Simulation summary

harmonic transition-state theory on r2SCAN+rVV10//rev-vdW-DF2 predicts that the reaction TiCpCl3* → Ti(cyclo[CCHCHCHCH])Cl3* + H* on Si-terminated C54-TiSi2(111) precovered with 3.7 N(CH3)2 per nm² (1.36 nm² cell) (remark: the same calculation in rev-vdW-DF2 missed its lab check on clean surfaces' barriers; the layer rearranges into a higher form than its reference, and a lower one may exist; may be too fast, as any rise to the separated fragments isn't counted) has a log10(k_1/s⁻¹), forward step, T = 200 °C of -9.4, a log10(k_1/s⁻¹), forward step, T = 300 °C of -5.7, a log10(k_1/s⁻¹), forward step, T = 400 °C of -3.1 and a log10 of the reactive uptake coefficient at 300 °C, excluding site blocking by the layer of -16.6.
rev-vdW-DF2//r2SCAN+rVV10 gives the reaction Hf(OCH3)3* + F* → Hf vacancy + HfF(OCH3)3(g) at a top Hf atom (originally bonded to 6 F) on HfF4 in amorphous form (1.39 nm² cell) (remark: not checked against measurements; one site of one small amorphous model) an energy required for desorption of the etch product of 3.14 eV.
r2SCAN predicts that the F-43m GaSb host with carbon incorporated at 3.12% of the antimony lattice positions (5.5×10²⁰ cm⁻³) (periodic array of neutral dopants, at the undoped r2SCAN+rVV10 lattice, site symmetry -43m) (remark: not checked against measurements) has an average bond length around C of 2.078 Å, a deviation of the carbon position from the ideal site of 0.00 Å and a mean nearest-neighbour distance at the substitution site in the pristine host of 2.643 Å.
PBEsol with a finer k-mesh on r2SCAN+rVV10 geometries predicts that a short-circuited TiN(111)/Hf0.5Zr0.5O2(001)/TiN(111) capacitor with a polar Pca2_1 film and N-terminated electrodes (8 cation planes thick, ordered alloy, rock-salt TiN strained to fit the film, abrupt single-domain model, polarization counted from cubic fluorite, with 1/2 H added for each outermost cation at its top interface, polarized away from the top interface) (remark: the same calculation in HSE06 missed its lab check; an electrode reconstructed) has a Φ_n (P pointing away from the interface) of 1.78 eV, an electron barrier Φ_e at the interface with positive bound polarization charge of 3.94 eV, a p-type SBH (polarization away from the interface) of 2.32 eV and an E_F − E_V at the interface that the polarisation points towards of 0.16 eV.
HSE06 gives the complex formed by a Cd atom occupying a Ga lattice site and a Cd atom occupying a Ga lattice site in wurtzite GaN (charge +1, spin 3/2, about C1 symmetry, nucleus: Ga with 4 N at 1.94 Å, 3.86 Å from the atom with the most spin) (remark: the isotropic part lacks core polarization) an isotropic hf interaction constant a of ⁶⁹Ga of -32.9 MHz and a ⁶⁹Ga anisotropic hyperfine parameter b (A∥ = a + 2b) of 0.66 MHz.
binary-encounter-Bethe (BEB) theory on G0W0 levels//ωB97X-D3(BJ) predicts that gaseous Ru(CO)3(CNMe) (name: tricarbonyl(methyl isocyanide)ruthenium) (remark: not checked against measurements) has a 50 eV total electron ionisation (EI) cross-section of 21.2 Å², a 70 eV total electron ionisation (EI) cross-section of 22.8 Å², a 100 eV total electron ionisation (EI) cross-section of 22.7 Å², a 200 eV total electron ionisation (EI) cross-section of 18.8 Å², a 500 eV total electron ionisation (EI) cross-section of 11.4 Å² and a 1000 eV total electron ionisation (EI) cross-section of 7.00 Å².
r2SCAN gives interstitial H in amorphous In-Sn oxide (In:Sn = 9:1) (charge +1, as a hydroxyl whose O is bonded to In at 2.13 Å, In at 2.18 Å, with the next O 1.83 Å from H) (remark: a learned potential made the glass; this method's wavenumbers just missed their lab check) a harmonic O–H stretch wavenumber of 3312 cm^-1, an O-H bond length of 0.986 Å and a H Bader charge of 0.60 e.
HSE06 ΔSCF on r2SCAN+rVV10 geometries gives an O atom (in C12H21O5Ti; bonded to O and C; one of 2 alike) of the adsorbed product of the step O-Ti(C5Me5)(OMe)2* + O3 → O-Ti(OMe)2(C5Me5O3)* (earlier: Ti(C5Me5)(OMe)3 binds at O-H and loses OMe as MeOH) on (101) surface of α-cristobalite SiO2 with a single-silanol density of 4.9 nm⁻² (coverage 0.61 per nm²) (remark: its lab check passed, but had no case like this; the product may have lower forms; less sure, as electrons probably drifted into a level that the hole pulls down) a binding energy E_b of the oxygen 1s level with respect to the vacuum level of the surface without adsorbates (calibrated to one measured line) of 538.97 eV and a ΔBE(O 1s) vs. the substrate peak of 1.02 eV.
harmonic transition-state theory on r2SCAN+rVV10//rev-vdW-DF2 gives the reaction Ru(C6H6)(chd)* + O* → Ru(chd)* + cyclo[CH(O)CHCHCHCHCH]* on Ru(10-15) (chd: 1,3-cyclohexadiene) (remark: the same calculation in rev-vdW-DF2 missed its lab check on barriers; an adsorbate's ring lies on the surface, and has nearly left its metal; an earlier saddle may be higher) a lg(k_f/s⁻¹) at 200 °C, site-normalised, unit coverages of -13.4, a lg(k_f/s⁻¹) at 300 °C, site-normalised, unit coverages of -8.7 and a lg(k_f/s⁻¹) at 400 °C, site-normalised, unit coverages of -5.5.
LAK on r2SCAN geometries predicts that a Ga atom (neighbours O at 1.86, 1.88, 1.95, 1.97 and 2.12 Å; nearest metal In at 2.97 Å; 2.2 Å from the defect) at an O vacancy (charge +2; the missing O was bonded to 1 In and 2 Ga; nearest metals Ga at 2.1 Å, Ga at 2.2 Å, In at 2.8 Å, In at 3.4 Å and In at 3.5 Å) in amorphous In-Ga-Zn oxide (In:Ga:Zn = 3:1:1) (remark: such values missed their lab check; a learned potential made the glass) has a ⁷¹Ga quadrupole coupling C_Q (eQV_zz/h) of 20.5 MHz and a quadrupole asymmetry parameter η of 0.51.
HSE06 gives the complex formed by an Y atom occupying an Al lattice site and a Zr atom occupying an Al lattice site in w-AlN (charge 0, spin 1/2, about Cs symmetry, nucleus: Al with 4 N at 1.86 to 1.90 Å, 3.21 Å from the atom with the most spin, mean of 2 alike) (remark: the isotropic part lacks core polarization) an isotropic ²⁷Al HFCC of 15.6 MHz and a ²⁷Al dipolar hyperfine coupling b (A_∥ = a_iso + 2b) of 1.20 MHz.
r2SCAN+rVV10 gives a Pt atom occupying an As lattice site in As2Se3 (C2/m) (on the 4i site with 6 Se neighbours at a mean 2.68 Å) (remark: this charge state isn't settled) a d_min(Pt–Se), q = +1 of 2.49 Å, a Pt displacement from the ideal lattice site, charge state +1 of 0.16 Å, a d_min(Pt–Se), q = -3 of 2.40 Å and a Pt displacement from the ideal lattice site, charge state -3 of 1.40 Å.